Computed values

compound & system & functional & shortest Ir_ads–Ir_surf distance [angstrom] & nearest surface Ir distance from adsorbate C [angstrom] & maximum C-C bond length within the adsorbate [angstrom] & longest iridium-carbon bond length in the adsorbate [angstrom] \\
\hline
Ir(CH2CHCHCH2)Cp adsorbed on Ir(211) precovered with 5.5 H per nm² & 1.82 nm² cell & rev-vdW-DF2 & 2.63 & 2.12 & 1.49 & 2.27 \\